{"formula": "triclinic C6H6N4O2", "sg": "P-1", "case": "P = 6 GPa", "xc": "r2SCAN+D3(BJ)", "remark": "doubtful: the cell isn't fully relaxed", "conduction-band effective mass [m₀]": 2.00}
{"formula": "orthorhombic SnTiSe4", "sg": "Imm2", "xc": "r2SCAN+rVV10", "remark": "doubtful", "conduction-band effective mass [m₀]": 0.61}
{"formula": "trigonal AlGa5B2N8", "sg": "P3m1", "xc": "DFT-HSE06", "conduction-band effective mass [m₀]": 0.33}
{"formula": "hexagonal TiS2 (titanium disulfide)", "sg": "P63mc", "xc": "r2SCAN+rVV10", "remark": "doubtful: the gap is so narrow that the bands may be inverted", "conduction-band effective mass [m₀]": 0.80, "measured": "TiS2 (C6, P-3m1): electron mass 1.5 m_e (single crystal, 9e+20 carriers per cm³, 298 K, n-type, Ti-rich)"}
{"formula": "monoclinic N (nitrogen)", "sg": "C2/m", "case": "P = 1 GPa", "xc": "rev-vdW-DF2", "conduction-band effective mass [m₀]": 1.73}
{"formula": "tetragonal Sr3AsClBr2", "sg": "P4/mmm", "case": "ε_biax = +0.5% in the (001) plane", "xc": "TASK", "conduction-band effective mass [m₀]": 0.44}
{"formula": "tetragonal CFN", "sg": "P4/nmm", "xc": "optB88-vdW", "conduction-band effective mass [m₀]": 0.77}
{"formula": "orthorhombic Zn2AsN3", "sg": "Cmc21", "xc": "DFT-r2SCAN", "conduction-band effective mass [m₀]": 0.20}
{"formula": "orthorhombic C6H6N2O2", "sg": "Pna21", "case": "P = 4 GPa", "xc": "PBEsol+D3(BJ)", "conduction-band effective mass [m₀]": 2.18}
{"formula": "orthorhombic Zn3CdSe3Te", "sg": "Imm2", "xc": "DFT-r2SCAN", "conduction-band effective mass [m₀]": 0.11}
{"formula": "C5H5ClIN", "sg": "P21/m", "case": "-0.75% uniaxial strain along [001]", "xc": "rVV10", "remark": "doubtful", "conduction-band effective mass [m₀]": 2.19}
{"formula": "orthorhombic Hg3BeSeTe3", "sg": "Amm2", "xc": "TASK", "conduction-band effective mass [m₀]": 0.06}